Simulation summary

Ba₂SrRhO₆ (space group C2/m) by r2SCAN meta-GGA -> maximum sphere-projected spin moment 1.28 μ_B, ΔE (lowest non-altermagnetic order minus lowest altermagnetic order) -0.7 meV per magnetic atom
TaNb₂Te₄Se₂ (space group P3m1) by r2SCAN+rVV10 -> maximum sphere-projected spin moment 0.57 μ_B